At the r2SCAN level, tetragonal Ti10VBi5 [I422, no. 97] shows a log moment slope with log volume of 5.80 and a hydrostatic bulk modulus of 94.2 GPa. At the r2SCAN level, tetragonal ZnGa3 [P4/mmm, no. 123] shows an absorption of a small sphere in water (400 to 700 nm) of 3.2 μm²/μm³ and an absorption of a small sphere in water (700 to 1350 nm) of 0.71 μm²/μm³. According to r2SCAN, CePaN2Te [I4mm] has a calculated band gap of 0.11 eV. According to r2SCAN, orthorhombic Mg3Ga13 [Amm2, no. 38] has an energy of formation of 0.02 eV/atom.